First-principles data

Formula  Symmetry  Functional  K0 [GPa]
CaCu2Al3  P6/mmm  r²SCAN  89
Ti4Zn2O  C2/m  GGA-PBEsol  145